Calculated properties

Formula	Space group	Functional	Result
Ni2Zn	Pnma	r2SCAN	EFG tensor eigenvalue Vzz for Zn -1.34 ×10²¹ V/m²; asymmetry parameter η of the Zn EFG tensor 0.48; abs(CQ) for Zn 3.96 MHz; maximum zinc nuclear quadrupole resonance (NQR) frequency 1.14 MHz
YNbC2	Pnma	r2SCAN	EFG tensor eigenvalue Vzz for Y 2.27 ×10²¹ V/m²; asymmetry parameter η of the Y EFG tensor 0.76; EFG tensor eigenvalue Vzz for Nb 7.27 ×10²¹ V/m²; asymmetry parameter η of the Nb EFG tensor 0.64; abs(CQ) for Nb 56.3 MHz; maximum niobium nuclear quadrupole resonance (NQR) frequency 9.06 MHz
C16H6O8Zn2	C2/c	r²SCAN+rVV10	EFG tensor eigenvalue Vzz for Zn -3.85 ×10²¹ V/m²; asymmetry parameter η of the Zn EFG tensor 0.83; abs(CQ) for Zn 11.4 MHz; maximum zinc nuclear quadrupole resonance (NQR) frequency 3.09 MHz
CsRbBr2	P4/mmm	r²SCAN+rVV10	EFG tensor eigenvalue Vzz for Cs -1.70 ×10²¹ V/m²; asymmetry parameter η of the Cs EFG tensor 0.00; abs(CQ) for Cs 0.141 MHz; maximum cesium nuclear quadrupole resonance (NQR) frequency 0.030 MHz; EFG tensor eigenvalue Vzz for Rb 0.68 ×10²¹ V/m²; asymmetry parameter η of the Rb EFG tensor 0.00
SrCu2O3	Cmmm	r2SCAN	EFG tensor eigenvalue Vzz for Sr -4.66 ×10²¹ V/m²; asymmetry parameter η of the Sr EFG tensor 0.01; abs(CQ) for Sr 34.4 MHz; maximum strontium nuclear quadrupole resonance (NQR) frequency 5.73 MHz; EFG tensor eigenvalue Vzz for Cu 2.55 ×10²¹ V/m²; asymmetry parameter η of the Cu EFG tensor 0.60
SrZn3(CO3)4	R32	r2SCAN	EFG tensor eigenvalue Vzz for Sr -5.34 ×10²¹ V/m²; asymmetry parameter η of the Sr EFG tensor 0.00; abs(CQ) for Sr 39.4 MHz; maximum strontium nuclear quadrupole resonance (NQR) frequency 6.57 MHz; EFG tensor eigenvalue Vzz for Zn 0.98 ×10²¹ V/m²; asymmetry parameter η of the Zn EFG tensor 0.52
KGeON	Pca21	r2SCAN	EFG tensor eigenvalue Vzz for K 1.33 ×10²¹ V/m²; asymmetry parameter η of the K EFG tensor 0.92; abs(CQ) for K 1.95 MHz; maximum potassium nuclear quadrupole resonance (NQR) frequency 1.10 MHz; EFG tensor eigenvalue Vzz for Ge -6.00 ×10²¹ V/m²; asymmetry parameter η of the Ge EFG tensor 0.40
BaNiCuP2	I-4m2	r2SCAN	EFG tensor eigenvalue Vzz for P -1.19 ×10²¹ V/m²; asymmetry parameter η of the P EFG tensor 0.98
CuAgZnAl	P4mm	r2SCAN	EFG tensor eigenvalue Vzz for Cu 1.02 ×10²¹ V/m²; asymmetry parameter η of the Cu EFG tensor 0.00; abs(CQ) for Cu 5.42 MHz; maximum copper nuclear quadrupole resonance (NQR) frequency 2.71 MHz; EFG tensor eigenvalue Vzz for Ag 1.36 ×10²¹ V/m²; asymmetry parameter η of the Ag EFG tensor 0.00
CsNb4Cl11	Pmma	r2SCAN	EFG tensor eigenvalue Vzz for Cs -0.83 ×10²¹ V/m²; asymmetry parameter η of the Cs EFG tensor 0.77; abs(CQ) for Cs 0.069 MHz; maximum cesium nuclear quadrupole resonance (NQR) frequency 0.014 MHz
Sc5SnTe5	C2/m	r²SCAN+rVV10	EFG tensor eigenvalue Vzz for Sn 3.09 ×10²¹ V/m²; asymmetry parameter η of the Sn EFG tensor 0.19
MoZn2Al	P4/mmm	r2SCAN	EFG tensor eigenvalue Vzz for Mo -2.98 ×10²¹ V/m²; asymmetry parameter η of the Mo EFG tensor 0.00; abs(CQ) for Mo 1.58 MHz; maximum molybdenum nuclear quadrupole resonance (NQR) frequency 0.475 MHz; EFG tensor eigenvalue Vzz for Zn 5.36 ×10²¹ V/m²; asymmetry parameter η of the Zn EFG tensor 0.03
KTl2In3F12	R-3m	r2SCAN	EFG tensor eigenvalue Vzz for In -10.7 ×10²¹ V/m²; asymmetry parameter η of the In EFG tensor 0.17; abs(CQ) for In 200 MHz; maximum indium nuclear quadrupole resonance (NQR) frequency 33.3 MHz
Ba2NpRuO6	Fm-3m	r²SCAN+U	EFG tensor eigenvalue Vzz for Ba 0.00 ×10²¹ V/m²; EFG tensor eigenvalue Vzz for Np 0.00 ×10²¹ V/m²; EFG tensor eigenvalue Vzz for Ru 0.00 ×10²¹ V/m²; EFG tensor eigenvalue Vzz for O 4.68 ×10²¹ V/m²; asymmetry parameter η of the O EFG tensor 0.00; abs(CQ) for O 2.89 MHz
SrMg3In2	C2/m	r2SCAN	EFG tensor eigenvalue Vzz for Sr 0.99 ×10²¹ V/m²; asymmetry parameter η of the Sr EFG tensor 0.66; abs(CQ) for Sr 7.27 MHz; maximum strontium nuclear quadrupole resonance (NQR) frequency 1.17 MHz
YHPo	P-6m2	r2SCAN	EFG tensor eigenvalue Vzz for Po 19.9 ×10²¹ V/m²; asymmetry parameter η of the Po EFG tensor 0.00